{"formula": "a Ta vacancy in a stack of amorphous HfO2 between TaN(001) electrodes with 4.8 more O per nm²", "case": "in the electrode's outer plane at interface 1, at a site bonded to 5 N + 1 O, 8.0×10¹³ per cm²", "xc": "DFT (PBEsol)", "remark": "one site in one model; includes a wider rearrangement of the stack; not checked against measurements", "formation energy at the electrode's Fermi level (against bcc Ta) [eV]": 0.69}
{"formula": "substitutional F on the N site in the TiN(111)/orthorhombic Hf0.5Zr0.5O2/TiN(111) stack with 5.6 extra O atoms per nm²", "case": "1.0 Å into the electrode, measured from interface 1, bonded to 6×Ti, 6.3×10¹³/cm²", "xc": "HSE06 hybrid DFT", "remark": "one site in one model; run without spin; not checked against measurements", "formation energy at the electrode's Fermi level (against F2 molecules and N2 molecules) [eV]": 0.56}
{"formula": "Ru on Hf's site in a stack of amorphous HfO2 between Ru(0001) electrodes", "case": "mixed O/Ru site (5 O, 3 Ru), 2.1 Å from the electrode's outermost plane at interface 1, 10.5×10¹³ cm⁻²", "xc": "DFT (PBEsol)", "remark": "one site in one model; includes another atom's leaving its site; includes a wider rearrangement of the stack; not checked against measurements", "formation energy at the electrode's Fermi level (against hcp Ru and hcp Hf) [eV]": 6.13}
{"formula": "an O vacancy in a stack of monoclinic HfO2(010) between TiN(001) electrodes with 3.7 more O per nm²", "case": "10.0 Å from the electrode's outer plane at interface 1, in the monoclinic HfO2, at a site bonded to 3 Hf, 9.4×10¹³ per cm²", "xc": "LAK", "remark": "one site in one model; includes a wider rearrangement of the stack; not checked against measurements", "formation energy at the electrode's Fermi level (against O2 molecules) [eV]": 6.29, "scavenging energy to move this site's O into the electrode (negative if favourable) (on an inner site of the electrode's N, which is pushed towards the interface or into it) [eV]": 7.56, "scavenging energy to move this site's O into the electrode (negative if favourable) (in a vacancy of N that the electrode already has) [eV]": 2.11, "energy to move this site's O to the nearer interface (negative if favourable) [eV]": 4.02}
{"formula": "La_Hf in a stack of (001)-oriented m-HfO2 between (001)-oriented TaC electrodes", "case": "mixed C/O site (1 C, 5 O), 2.6 Å from the electrode's outermost plane at interface 1, 7.5×10¹³ cm⁻²", "xc": "HSE06 hybrid DFT", "remark": "one site in one model; includes another atom's leaving its site; a hybrid's energy for a metal is a doubtful reference; not checked against measurements", "formation energy at the electrode's Fermi level (against double hcp La and hcp Hf) [eV]": -0.16}
{"formula": "La on Hf's site in a stack of monoclinic HfO2(001) between Ti3AlC(001) electrodes", "case": "8.3 Å from the electrode's outer plane at interface 2, in the monoclinic HfO2, at a site bonded to 7 O, 7.5×10¹³ per cm²", "xc": "LAK", "remark": "one site in one model; far spins add noise; not checked against measurements", "formation energy at the electrode's Fermi level (against double hcp La and hcp Hf) [eV]": 0.60}
{"formula": "an O vacancy in a stack of amorphous ZrO2 between TiN(001) electrodes", "case": "2.3 Å from the electrode's outer plane at interface 2, at a site bonded to 1 Ti + 3 Zr, 8.6×10¹³ per cm²", "xc": "LAK", "remark": "one site in one model; the defect moves or rebonds away from this site; includes a wider rearrangement of the stack; not checked against measurements", "formation energy at the electrode's Fermi level (against O2 molecules) [eV]": 5.50, "scavenging energy to move this site's O into the electrode (negative if favourable) (between the electrode's inner atoms) [eV]": 7.46, "scavenging energy to move this site's O into the electrode (negative if favourable) (in a vacancy of N that the electrode already has) [eV]": 1.01, "energy to move this site's O to the nearer interface (negative if favourable) [eV]": 0.51}
{"formula": "O-vacancy defect in a sandwich of Pt(111), amorphous SiO2 and Pt(111)", "case": "mixed Pt/Si site (2 Pt, 1 Si), 1.7 Å from the electrode's outermost plane at interface 2, 9.9×10¹³ cm⁻²", "xc": "LAK", "remark": "one site in one model; includes a wider rearrangement of the stack; run without spin; not checked against measurements", "formation energy at the electrode's Fermi level (against O2 molecules) [eV]": 2.14, "scavenging energy to move this site's O into the electrode (negative if favourable) (between the electrode's inner atoms) [eV]": 2.68, "energy to move this site's O to the nearer interface (negative if favourable) [eV]": 0.99}
{"formula": "O vacancy in a stack of orthorhombic Hf0.5Zr0.5O2 between W(001) electrodes with 6.0 more O per nm²", "case": "in orthorhombic Hf0.5Zr0.5O2, 6.5 Å from the outermost electrode plane at interface 2, site coordinated by 1 Hf and 2 Zr, 7.5×10¹³ cm⁻²", "xc": "r2SCAN meta-GGA", "remark": "one site in one model; includes a wider rearrangement of the stack; not checked against measurements", "formation energy at the electrode's Fermi level (against O2 molecules) [eV]": 5.33, "scavenging energy to move this site's O into the electrode (negative if favourable) (between the electrode's inner atoms) [eV]": 5.23, "energy to move this site's O to the nearer interface (negative if favourable) [eV]": 2.09}
{"formula": "O vacancy in an a-Al2O3 stack contacted on both sides by TaN(001) electrodes", "case": "in amorphous Al2O3, 3.9 Å from the outermost electrode layer at interface 1, site with 4 Al nearest neighbours, areal density 8.0×10¹³ cm⁻²", "xc": "LAK", "remark": "one site in one model; includes another atom's leaving its site; includes a wider rearrangement of the stack; not checked against measurements", "formation energy at the electrode's Fermi level (against O2 molecules) [eV]": 6.00, "energy to move this site's O to the nearer interface (negative if favourable) [eV]": 0.60}
{"formula": "interstitial O in a stack of amorphous HfO2 between W(110) electrodes with 6.2 more O per nm²", "case": "distance to the outermost electrode plane 1.3 Å, interface 1, sheet density 8.8×10¹³ cm⁻²", "xc": "DFT (PBEsol)", "remark": "one site in one model; includes a wider rearrangement of the stack; not checked against measurements", "formation energy at the electrode's Fermi level (against O2 molecules) [eV]": -3.99}
{"formula": "substitutional Al_Hf in a Mo(110)/m-HfO2(010)/Mo(110) stack with 5.6 excess O atoms per nm²", "case": "8.0 angstrom from the electrode's outer atomic plane at interface no. 1, inside monoclinic HfO2, bonding partners 7 O, 9.4×10¹³ per square centimetre", "xc": "LAK", "remark": "one site in one model; not checked against measurements", "formation energy at the electrode's Fermi level (against fcc Al and hcp Hf) [eV]": 2.28}
{"formula": "La on Al's site in a stack of amorphous Al2O3 between TiN(001) electrodes with 5.2 more O per nm²", "case": "8.9 Å from the electrode's outer plane at interface 2, in the amorphous Al2O3, at a site bonded to 4 O, 8.6×10¹³ per cm²", "xc": "HSE06 hybrid DFT", "remark": "one site in one model; includes another atom's leaving its site; includes a wider rearrangement of the stack; a hybrid's energy for a metal is a doubtful reference; not checked against measurements", "formation energy at the electrode's Fermi level (against double hcp La and fcc Al) [eV]": -0.63}
{"formula": "La replacing Al in amorphous Al2O3 between ruthenium (0001) electrodes", "case": "in amorphous Al2O3, 8.9 Å from the outermost electrode layer at interface 2, site with 4 O nearest neighbours, areal density 10.5×10¹³ cm⁻²", "xc": "HSE06 hybrid DFT", "remark": "one site in one model; the defect moves or rebonds away from this site; includes a wider rearrangement of the stack; run without spin; a hybrid's energy for a metal is a doubtful reference; not checked against measurements", "formation energy at the electrode's Fermi level (against double hcp La and fcc Al) [eV]": -1.30}
{"formula": "N replacing O in amorphous Al2O3 between molybdenum (110) electrodes", "case": "in amorphous Al2O3, 4.9 Å from the outermost electrode layer at interface 1, site with 3 Al nearest neighbours, areal density 8.9×10¹³ cm⁻²", "xc": "r2SCAN meta-GGA", "remark": "one site in one model; includes a wider rearrangement of the stack; not checked against measurements", "formation energy at the electrode's Fermi level (against N2 molecules and O2 molecules) [eV]": 3.81}
{"formula": "La on Hf's site in a stack of amorphous HfO2 between Pt(111) electrodes", "case": "8.9 Å from the electrode's outer plane at interface 2, in the amorphous HfO2, at a site bonded to 7 O, 9.9×10¹³ per cm²", "xc": "LAK", "remark": "one site in one model; includes a wider rearrangement of the stack; run without spin; not checked against measurements", "formation energy at the electrode's Fermi level (against double hcp La and hcp Hf) [eV]": 0.35}